Computed values

Task: estimate the HSE06+D3(BJ) result for SnTi2Te3Se3 (P3m1) (fixed SnPd2Te3Se3 cell).
Answer: calculated band gap 0.00 eV

Q: What does vdW-DF2 give for C5H4O3 (P21/c) (under 4 GPa)?
A: The hole mass (harmonic mean over directions) is 6.138 m_e.

Q: What does hybrid DFT (HSE06) give for Hg4Se3Te (R3m) (biaxially strained by -2% in the (0001) plane)?
A: The calculated band gap is 0.00 eV.

Q: What does MACE-MPA-0 (machine-learned potential) give for TiFeCoGa (F-43m)?
A: The longitudinal speed of sound in a polycrystal is 6.313 km/s, the transverse speed of sound in a polycrystal is 3.514 km/s and the elastic Debye temperature is 504.6 K.